First-principles data

crystal & space group & case & functional & result \\
\hline
Tl$_{2}$BaTe$_{2}$ & P$\bar{3}$m1 & - & HSE06 & calculated minimum direct band gap 2.08 eV \\
NaZr$_{2}$N$_{3}$ & C2/m & - & PBEsol & enthalpy of formation -1.4 eV atom⁻¹ \\
CaW$_{2}$B$_{6}$ & Immm & - & r²SCAN & enthalpy of formation -0.4 eV atom⁻¹ \\
brannerite-type MgV$_{2}$O$_{6}$ & - & - & r2SCAN, of the electrons alone, at long wavelengths & refractive index 2.160; birefringence 0.376 \\
AuSn$_{2}$Sb$_{7}$ & R3m & - & PBEsol & magnetic moment 0.0 μB/atom \\
Y2OsBr2 & R3m & no spin & rev-vdW-DF2 & density ρ 6.47 g/cm3; DOS at E$_{F}$ 0.393 per eV per atom \\
AgAu$_{3}$Se$_{2}$ & R$\bar{3}$m & gap: HSE06, wavelength: 589, thickness: 500 & HSE06 (with r2SCAN's spin-orbit coupling added) & calculated E$_{g}$^SOC 1.40 eV; calculated E$_{g}$^dir − E$_{g}$ (with SOC) 0.41 eV \\
K$_{2}$Ti(BO$_{3}$)$_{2}$ & R$\bar{3}$m & - & r²SCAN & enthalpy of formation -2.7 eV atom⁻¹ \\
BaCdSbCl & P4/nmm & - & r²SCAN & V/N 31 Å³/atom \\
MoReBe4 & F-43m & - & r²SCAN & density ρ 8.81 g/cm3; ΔE vs. competing phases -13 meV/atom; cohesive energy per atom 5.13 eV atom⁻¹; DOS at E$_{F}$ 0.16 per eV per atom \\
PtTe & R-3m & - & PBEsol & ρ(300 K) 26 μΩ cm \\
wolframite-type ScNbO$_{4}$ & P2/c & - & r²SCAN & clamped-ion dielectric permittivity ε(∞) 4.99 \\